amorphous ternary oxide containing gallium and zinc in a mole ratio of 2 to 1, O atom (bonded to 2 Ga and 1 Zn; to 2 Ga and 2 Zn without the defect; 2.86 Å from the defect) at interstitial H (charge +1; as a hydroxyl; nearest metals Zn at 2.4 Å, Ga at 2.4 Å, Ga at 2.5 Å, Zn at 2.6 Å and Ga at 2.7 Å) | LAK on r2SCAN geometries (remark: such values missed their lab check; a learned potential made the glass) | ¹⁷O C_Q 4.43 MHz
amorphous ternary oxide containing indium and zinc in a mole ratio of 5 to 1, O atom (neighbours Zn at 1.99 Å (which has 4 O), In at 2.11 Å (6 O), In at 2.12 Å (5 O); 3.23 Å from the defect) at an O vacancy (charge 0; the missing O was bonded to 3 In and 1 Zn; nearest metals In at 2.0 Å, In at 2.2 Å, In at 2.5 Å, Zn at 3.3 Å and In at 3.5 Å) | r²SCAN (remark: such values missed their lab check; a learned potential made the glass; it may ionize in a larger cell) | ¹⁷O C_Q 4.65 MHz | electric-field-gradient (EFG) asymmetry η 0.55
amorphous ternary oxide containing indium and zinc in a mole ratio of 1 to 5, O atom (bonded to 2 In and 2 Zn; 3.32 Å from the defect) at an O vacancy holding one H (charge +1; as H on metal; the missing O was bonded to 4 Zn; nearest metals Zn at 1.9 Å, Zn at 2.0 Å, Zn at 2.2 Å, Zn at 2.3 Å and Zn at 2.7 Å) | LAK on r2SCAN geometries (remark: such values missed their lab check; a learned potential made the glass) | ¹⁷O C_Q -2.27 MHz
amorphous In-Ga oxide (In:Ga = 1:5), O atom (bonded to 3 Ga; 2.58 Å from the defect) at an O vacancy holding one H (charge +1; as H on metal; the missing O was bonded to 4 Ga; nearest metals Ga at 1.9 Å, Ga at 2.1 Å, Ga at 2.5 Å, Ga at 2.7 Å and Ga at 3.0 Å) | HSE06 on r2SCAN geometries (remark: such values missed their lab check; a learned potential made the glass; the structure isn't a minimum in HSE06; includes a lasting rearrangement of the glass) | ¹⁷O C_Q 6.30 MHz